Computed values

Q: What does ωB97M-V//r2SCAN+rVV10 give for the reaction Ti* + 4 F* + 2 HNMe2(g) → Ti vacancy + TiF2(NMe2)2(g) + 2 HF(g) at a top Ti atom (originally bonded to 4 O and 2 F) on fluorinated anatase TiO2(101) with an F coverage of 10.3 nm⁻² (1.16 nm² cell) (remark: r2SCAN+rVV10 missed its lab check on which materials etch)?
A: The overall reaction energy per atom removed is 5.36 eV.

Q: What does DFT-r2SCAN give for a Ga atom (with a share of the trapped electrons; neighbours O at 1.91, 1.94 and 1.95 Å; nearest metal Ga at 2.43 Å; 1.55 Å from the defect) at an O vacancy with one H 2.9 Å away (charge -1; as H on metal; the missing O was bonded to 4 Ga; the metals nearest to the vacant site are Ga at 1.4 Å, Ga at 1.5 Å, Ga at 2.4 Å, Ga at 3.5 Å and Ga at 3.8 Å) in In-Ga-O in the amorphous phase (In:Ga at. ratio 1:5) (remark: such values missed their lab check; a learned potential made the glass; metals trap two of the electrons, and in HSE06 such forms are almost never as stable as charge +1)?
A: The quadrupole coupling C_Q of ⁷¹Ga is -25.0 MHz and the field-gradient asymmetry η is 0.07.

Q: What does HSE06 on r2SCAN geometries give for an In atom (bonded to 4 O; to 5 O without the defect; 2.23 Å from the defect) at an O vacancy (charge 0; the missing O was bonded to 1 In, 1 Ga and 1 Zn; nearest metals Zn at 1.6 Å, Ga at 1.6 Å, In at 2.2 Å, Ga at 3.2 Å and Ga at 3.7 Å) in amorphous In-Ga-Zn-O (In:Ga:Zn = 3:2:1) (remark: such values missed their lab check, which had only other elements; a learned potential made the glass)?
A: The quadrupole coupling C_Q of ¹¹⁵In is -207 MHz.

Q: What does HSE06 on r2SCAN geometries give for a Ga atom (bonded to 4 O; 3.25 Å from the defect) at interstitial H (charge -1; as a hydroxyl; nearest metals In at 2.4 Å, Ga at 2.4 Å, Ga at 2.5 Å, Ga at 2.8 Å and Ga at 3.1 Å) in In-Ga-O in the amorphous phase (In:Ga at. ratio 1:1) (remark: such values missed their lab check; a learned potential made the glass; it may ionize in a larger cell; metals trap two of the electrons, and in HSE06 such forms are almost never as stable as charge +1)?
A: The quadrupole coupling C_Q of ⁷¹Ga is 19.0 MHz.